DFT results

Compound	Symmetry	measured	Method	Remark	Result
Mn2Mo	I4/mmm, No. 139	-	GGA-PBEsol	-	average volume per atom 12 Å3/atom
NaLiMgS2	I-4m2, No. 119	-	HSE	-	theoretical E_g^dir 3.839 eV
Cu2GeS3	Cmc21	Cu2GeS3 (Cc): formation enthalpy = -213.7 kJ/mol, or -0.3691 eV/atom (298 K, EMF)	LDA	doubtful: it includes the strain energy of another functional's geometry	formation energy per atom -0.4 eV per atom
BaPdSn	P63/mmc	-	HSEsol+SOC	-	theoretical band-gap energy 0.0 eV